Simulation summary

Ga$_2$CuRh$_4$Y (P4/mmm, no. 123) | PET-OMAD-S (machine-learned potential) | elastic constant C44 76.03 GPa | Poisson's ratio (Hill average) 0.333 | longitudinal speed of sound in a polycrystal 5.060 km/s | transverse speed of sound in a polycrystal 2.535 km/s | elastic Debye temperature 347.7 K
Bi$_2$BaO$_6$ (P-31m, no. 162) | PET-OMAD-S (machine-learned potential) | elastic constant C44 24.56 GPa | Poisson's ratio (Hill average) 0.335 | longitudinal speed of sound in a polycrystal 3.887 km/s | transverse speed of sound in a polycrystal 1.935 km/s | elastic Debye temperature 249.4 K